Computed values

regular-density glassy SiO$_{2}$ (structure created by bond switching), one Ne atom, at the bottleneck of one simulation cell, within a ring of 7 Si and 7 O, centered 2.41 Å from the nearest atom of the unperturbed glass, shortest contact Ne···O 2.49 Å
functional: rev-vdW-DF2 on r2SCAN+rVV10 geometries
remark: the same calculation in r2SCAN+rVV10 missed its lab check on average over such films; the glass is a bond-switching model
barrier to permeation (highest point of the easiest path through the glass, relative to the free gas): 0.23 eV
barrier to diffusion (highest point of the easiest path through the glass, relative to the lowest site): 0.34 eV